Simulation summary

Crystal & Space group & Case & Method & Result \\
\hline
Ag2CdGeTe4 & I-4 & holes & HSE06 + spin-orbit coupling & highest power factor over relaxation time (300 K) 5.1 ×10¹⁰ W/(m K² s); highest power factor over relaxation time (600 K) 16 ×10¹⁰ W/(m K² s); highest power factor over relaxation time (900 K) 30 ×10¹⁰ W/(m K² s) \\
LiBF4·H2O & Pnna, orthorhombic & oxygen 1s core state, reference: IrO2, in space group 136 & r²SCAN & binding energy from the valence band top 530.34 eV; binding energy shift 0.34 eV; initial state part of the shift -4.22 eV; screening part of the shift 4.56 eV \\